First-principles data

ZnAu2Ga (P63/mmc, no. 194) by MN12-L => density of electronic states g(E) within roughly 0.2 eV on either side of the Fermi level 0.194 states/eV per atom
FeCl2, isolated sheet by PBEsol => density of electronic states g(E) within roughly 0.2 eV on either side of the Fermi level 0.710 states/eV per atom, electron spin polarization in an energy window around EF -100 %, highest spin magnetic moment among all atomic sites 3.415 μB
Ca2Au4GaGe3 (P-4m2, no. 115), in the Ba2Au4GaGe3 lattice by r2SCAN => density of electronic states g(E) within roughly 0.2 eV on either side of the Fermi level 0.440 states/eV per atom
V3Nb7 (C2/m) by r2SCAN+rVV10 => density of electronic states g(E) within roughly 0.2 eV on either side of the Fermi level 1.474 states/eV per atom
InB4NP4 (R3m, no. 160) by r2SCAN => density of electronic states g(E) within roughly 0.2 eV on either side of the Fermi level 0.125 states/eV per atom
MoFe2AuN (P4/mmm, no. 123) by LAK (remark: doubtful) => density of electronic states g(E) within roughly 0.2 eV on either side of the Fermi level 0.676 states/eV per atom, electron spin polarization in an energy window around EF -56.88 %, highest spin magnetic moment among all atomic sites 3.092 μB
ZrNi4Sb (F-43m, no. 216), (001) biaxial strain, ε = -1.2% by r2SCAN => density of electronic states g(E) within roughly 0.2 eV on either side of the Fermi level 0.319 states/eV per atom, electron spin polarization in an energy window around EF -70.18 %, highest spin magnetic moment among all atomic sites 0.316 μB
Ca4Ag3Ge (R-3m, no. 166), at 1.5 GPa by r2SCAN => density of electronic states g(E) within roughly 0.2 eV on either side of the Fermi level 0.410 states/eV per atom
MoPt (Pmma, no. 51) by PBEsol => density of electronic states g(E) within roughly 0.2 eV on either side of the Fermi level 0.718 states/eV per atom, mean carrier speed at the Fermi energy 3.728 10⁵ m/s, G_Hill 157.3 GPa, VRH Young's modulus 402.9 GPa, Poisson's ratio (Voigt–Reuss–Hill average) 0.281, aggregate compressional wave velocity VP 5.639 km/s
Mn5Ni (P-62m, no. 189) by optB88-vdW => density of electronic states g(E) within roughly 0.2 eV on either side of the Fermi level 1.347 states/eV per atom
YPd2Pb2 (I4/mmm) by PBEsol => density of electronic states g(E) within roughly 0.2 eV on either side of the Fermi level 0.549 states/eV per atom
Hf6VSb2 (P-62m) by PBEsol => density of electronic states g(E) within roughly 0.2 eV on either side of the Fermi level 0.757 states/eV per atom